First-principles data

- 4H-SiC, P63mc before relaxation: PET-MAD-S 1.6+D3(BJ) (machine-learned potential) energy difference ΔE with respect to the P3m1 phase 1.34 meV per atom
- Ag₅Ni [No. 65]: SevenNet-l3i5 (machine-learned potential) VRH shear modulus G 34.13 GPa, polycrystalline Young's modulus (Hill) 93.09 GPa, Poisson's ratio (Hill) 0.364, longitudinal sound velocity v_l (polycrystalline) 4.039 km s⁻¹, transverse acoustic velocity v_T in polycrystalline form 1.870 km s⁻¹, Debye temperature from elastic constants 244.1 K
- ScZn₂LiO₄ [No. 121]: MACE-MPA-0 (machine-learned potential) lowest optical phonon frequency at Γ (imaginary shown as negative) 140.9 cm^-1
- Zr3Pt2S7Se3 [P3m1]: revPBE0 calculated E_gap 1.3 eV
- ordered Cs₀.₅Rb₁.₅CuSn [No. 6]: PET-OMAD-S (machine-learned potential) (remark: without LO-TO splitting) top zone-centre optical mode 255 cm^-1
- Ni₃Co₃Ru [No. 160], biaxially strained by +2.25% in the (0001) plane: PBEsol density of electronic states g(E) within roughly 0.2 eV on either side of the Fermi level 1.412 states/eV per atom, spin polarisation near the Fermi level -53.88 %, maximum atom-resolved spin moment 1.743 μ_B, E_strained − E_unstrained 17.39 meV per atom, mean in-plane stress (negative in compression) 10.58 GPa
- Ti₂N₂O [No. 36]: PBEsol enthalpy of formation -1.9 eV atom⁻¹
- TiMo₂Si₂C₅ [No. 156]: r²SCAN density ρ 4.957 g/cm^3, mean distance to the closest neighbouring atom 1.944 Å, lattice constant a 3.150 Å, lattice parameter c 13.88 Å, average nearest-neighbor distance at the 4-coordinate Mo site 2.044 Å
- YTaPb [P4/nmm], on the lattice of YTaGe: AM05 density of electronic states g(E) within roughly 0.2 eV on either side of the Fermi level 0.826 states/eV per atom
- Al₄PdNiMn₂ [No. 47], biaxially strained by +4.5% in the (001) plane, cell otherwise fixed: PBEsol+DMFT largest lasting magnetic moment of any d shell in the paramagnetic regime 2.635 μ_B, largest instantaneous d-shell moment m_inst 3.020 μ_B
- ordered Al₀.₅Ga₁.₅O₃ [No. 146], biaxially strained by +3% in the (0001) plane: r²SCAN conduction-band effective mass 0.27 m_0
- Nb₁₀W [No. 12]: SOGGA calculated E_gap 0.0 eV
- Au4In3Sn2Sb [P3m1]: PBEsol enthalpy of formation -0.2 eV atom⁻¹
- MgCaPH [No. 166]: DD-PBE0 calculated E_gap 2.1 eV
- VHfSe₂Te₂ [No. 8]: r2SCAN+D3(BJ) enthalpy of formation -0.9 eV atom⁻¹
- Hg6S5Te [C2], on the lattice of Cd6S5Te: LDA calculated E_gap 0.0 eV
- Y3Ni4As4 [Immm]: HSE06 (remark: doubtful: it includes the strain energy of another functional's geometry) enthalpy of formation -1.1 eV atom⁻¹
- Hf₃SSe₃Te₂ [No. 8], biaxially strained by +0.8% in the (100) plane: r2SCAN+D3(BJ) volume per atom 27 A^3/atom
- ordered CdSnSe₁.₅Te₀.₅ [No. 99]: HSE06 (remark: doubtful: it includes the strain energy of another functional's geometry) enthalpy of formation -0.4 eV atom⁻¹
- ordered NiSi₀.₅Ge₀.₅ [No. 225]: r²SCAN density of electronic states g(E) within roughly 0.2 eV on either side of the Fermi level 0.368 states/eV per atom, Fermi velocity averaged over the Fermi surface 6.625 10⁵ m/s
- hexagonal diamond Si: HSE06 calculated E_g^dir 1.683 eV, hole effective mass m_h* harmonically averaged over directions 0.260 m_0 [observed: Si (Fd-3m): hole mass 0.49 m_e (300 K); Si (diamond, Fd-3m): smallest direct gap 3.4 eV (approximate)]
- InLaGeN₂O₂ [No. 156]: PBEsol (remark: without LO-TO splitting) top zone-centre optical mode 962 cm^-1
- Hg5MgS3Se3 [P3m1]: HSE06 calculated E_gap 0.3 eV
- ZnCaSb₂ [No. 139]: PBEsol bulk modulus K 45 GPa
- FeAlSn [I4mm]: MS1 net spin moment 0.3 μ_B/atom
- C₂H₇N₃O₂ [No. 2], at 3 GPa: MS1 conduction-band effective mass 2.99 m_0
- RhTi [No. 123], +3% uniaxial deformation along [001]: PBEsol Fermi velocity averaged over the Fermi surface 3.636 10⁵ m/s, E_strained − E_unstrained 6.195 meV per atom, uniaxial normal stress (compression negative) 4.795 GPa
- beta-Ge3N4 [P63/m], +2% biaxial strain in the (11-20) plane: PBEsol volume per atom 13 A^3/atom
- MoMn₂N [No. 160], biaxially strained by +1% in the (112̄0) plane: r²SCAN (remark: doubtful) volume per atom 11 A^3/atom
- Al₂CoIr₂MoTi₂ [No. 115]: PBEsol lowest optical phonon frequency at Γ (imaginary shown as negative) 112.6 cm^-1
- RuP [Pnma], at 8 GPa: r²SCAN calculated E_gap 0.0 eV
- Nb8Ta3AlMo4 [Pm-3m]: LDA density of electronic states g(E) within roughly 0.4 eV on either side of the Fermi level 0.933 states/eV per atom